Simulation summary

With transition-state theory on RPBE with r2SCAN+rVV10's prefactor, we obtain for a single Al atom adsorbed on Au(111) at a biaxial strain of −3% (remark: not checked against measurements; only a scale, as the barrier is under 3 kT) a hop frequency per pathway in the easiest direction at 25 °C of 3.1e+11 s⁻¹, a hop frequency per pathway in the easiest direction at 100 °C of 5.1e+11 s⁻¹, a hop frequency per pathway in the easiest direction at 250 °C of 8.9e+11 s⁻¹ and a hop frequency per pathway in the easiest direction at 400 °C of 1.2e+12 s⁻¹.
Calculations on a single Co adatom on Cu(110) under 3% of biaxial tension with transition-state theory on PBEsol with r2SCAN+rVV10's prefactor (remark: not checked against measurements; the adatom is metastable, as it's lower once it enters or rearranges the surface) yield a hop frequency per pathway in the easiest direction at 25 °C of 1.1e+07 s⁻¹, a hop frequency per pathway in the easiest direction at 100 °C of 1.3e+08 s⁻¹, a hop frequency per pathway in the easiest direction at 250 °C of 2.1e+09 s⁻¹ and a hop frequency per pathway in the easiest direction at 400 °C of 1e+10 s⁻¹.
Calculations on a single palladium adatom supported on monolayer SnS₂ in the 1T phase with transition-state theory on PBEsol with r2SCAN+rVV10's prefactor (remark: the same calculation in r2SCAN+rVV10 missed its lab check on barriers) yield a hop frequency per pathway in the easiest direction at 25 °C of 0.0019 s⁻¹, a hop frequency per pathway in the easiest direction at 100 °C of 2.7 s⁻¹, a hop frequency per pathway in the easiest direction at 250 °C of 10000 s⁻¹ and a hop frequency per pathway in the easiest direction at 400 °C of 1e+06 s⁻¹.
Calculations on a lone Al atom adsorbed on Ti(0001) with both in-plane lattice constants expanded by 3% with transition-state theory on PBEsol (remark: not checked against measurements; the program warned about an electronic state; only a scale, as the barrier is under 3 kT) yield a hop frequency per pathway in the easiest direction at 25 °C of 2.4e+11 s⁻¹, a hop frequency per pathway in the easiest direction at 100 °C of 4.3e+11 s⁻¹, a hop frequency per pathway in the easiest direction at 250 °C of 8.4e+11 s⁻¹ and a hop frequency per pathway in the easiest direction at 400 °C of 1.2e+12 s⁻¹.